Computed values

At the r²SCAN-D4//ωB97X-D3(BJ) level, the gas-phase ion-pair formation e⁻ + Co(CO)(NO)(NMe3) → Co(CO)(NO)⁻ + NMe3⁺ + e⁻ (remark: not checked against measurements) shows a thermochemical threshold energy at 0 K of 7.40 eV.